DFT results

cubic TiN (Fm-3m), in tension along [211], other stresses relaxed by r2SCAN => length of the most stretched Ti–N bond at 0% tensile strain 2.116 Å, length of the most stretched Ti–N bond at 1% tensile strain 2.127 Å, length of the most stretched Ti–N bond at 2.5% tensile strain 2.144 Å, length of the most stretched Ti–N bond at 5% tensile strain 2.177 Å, length of the most stretched Ti–N bond at 7.5% tensile strain 2.214 Å, length of the most stretched Ti–N bond at 10% tensile strain 2.258 Å